Q: What does r²SCAN give for Th2HgP2 in P4/nmm?
A: The magnetic moment is 0.0 μ_B/atom.

Task: estimate the r²SCAN result for Rb$_2$CoSe$_2$ in Ibam, No. 72.
Answer: magnetic moment 0.0 μ_B/atom

Task: estimate the HSE06 result for TlAgTe in Pnma.
Answer: magnetic moment 0.0 μ_B/atom

Task: estimate the r²SCAN result for Cu2MgSiS4 in Cmcm.
Answer: magnetic moment 0.0 μ_B/atom

Q: What does r2SCANh give for NaGeO(AsO$_4$) in C2/c, No. 15?
A: The magnetic moment is 0.0 μ_B/atom.

Task: estimate the PBE result for LuBe2F7 in Cmmm.
Answer: magnetic moment 0.0 μ_B/atom

Q: What does r2SCAN+D4 give for BiIrBr in P$\bar{3}$m1, No. 164?
A: The magnetic moment is 0.0 μ_B/atom.

Q: What does r²SCAN give for NiMnVO$_5$ in C2/c, No. 15?
A: The magnetic moment is 0.2 μ_B/atom.

Q: What does r2SCAN+U give for Na$_2$CoGeO$_4$ in Pmn2$_1$, No. 31 (remark: the magnetic order is undecided)?
A: The magnetic moment is 0.4 μ_B/atom.

Task: estimate the r²SCAN result for pyrochlore Sm$_2$Ti$_2$O$_7$ (remark: 4f moments left out).
Answer: magnetic moment 0.0 μ_B/atom

Q: What does HSE06 give for antifluorite Na$_2$Se in Fm$\bar{3}$m, No. 225?
A: The magnetic moment is 0.0 μ_B/atom.

Q: What does r²SCAN give for K$_2$MgSi in Cmcm, No. 63?
A: The magnetic moment is 0.0 μ_B/atom.